Computed values

According to vdW-DF3-opt2, ScNiP in Pnma has a density of states within about 0.4 eV of the Fermi level of 0.281 states/eV per atom.